formula  symmetry  experiment  method  formation enthalpy [eV atom⁻¹]
nickel palladium phosphide NiPdP$_4$  P$\bar{1}$  -  r2SCAN+rVV10  -0.4
Th$_2$La$_2$CN$_3$  Pmmm  -  DFT (r2SCAN)  -1.3
SrO$_2$·8H$_2$O  P2/c  SrO2(H2O)8 (P4/mcc): formation enthalpy -722.6 kcal/mol (298 K)  DFT (r2SCAN)  -1.2
NiN$_2$O$_6$  P$\bar{1}$  NiN2O6 (phase not stated): formation enthalpy -415 kJ/mol (298.15 K)  DFT (PBEsol)  -0.5